Task: estimate the rev-vdW-DF2 result for F adsorbed on Si-terminated TaSi2(10-12) (F coverage 4.9 atoms/nm² (5 per cell), most weakly bound adatom at its most stable site, the rest staying adsorbed).
Answer: maximum host-atom displacement induced by all F atoms in the cell 0.43 angstrom and lattice distortion energy of the host per cell, induced by all F atoms together 0.71 eV

Task: estimate the rev-vdW-DF2 with spin-orbit coupling result for a van der Waals heterobilayer of ZnBr2 (CdI2 structure) on SnSe2, antiparallel, in AbC BaC stacking (sites labeled bottom to top, uppercase for anions and lowercase for cations, strained to the same lattice parameter) (remark: not checked against measurements).
Answer: Ev(Γ) vs. top-surface vacuum level -5.887 eV, layer-resolved VBM weight (layer 1, numbered bottom to top) 100 %, layer-resolved VBM weight (layer 2, numbered bottom to top) 0.00 %, energy of the conduction band bottom at M with the top-side vacuum level set to zero -5.315 eV, layer-projected weight of the conduction band minimum (CBM) on layer 1 from the bottom 98 % and layer-projected weight of the conduction band minimum (CBM) on layer 2 from the bottom 2 %